Computed values

We ran PBE+U on KHg₃NiF₉ in #188 and found that its net spin moment is 0.14 μB per atom.

We ran DFT-LDA on Al₂NP in #187 and found that its ΔH_f is -0.05 eV atom⁻¹.